DFT results

Task: estimate the HSE result for NaLiCdO2 (space group C2/m) (+1.5% biaxial strain in the (001) plane).
Answer: calculated lowest direct band-gap energy E_dir 2.415 eV, E_strain 2.333 meV/atom and mean in-plane stress (negative in compression) 1.857 GPa

Task: estimate the r²SCAN+SOC result for AgHg2AlSe2S2 (space group Cm).
Answer: calculated Eg 0.39 eV

Q: What does PBE0-1/3 give for InGa₃Te₂S₂ (space group P3m1, no. 156) (P = 1.5 GPa)?
A: The calculated lowest direct band-gap energy E_dir is 1.853 eV.

Task: estimate the LDA result for TaMo (space group Cmme, no. 67).
Answer: electronic DOS in a window of about ±0.2 eV centered on the Fermi energy 0.680 states/eV per atom and ⟨vF⟩ 5.994 10⁵ m/s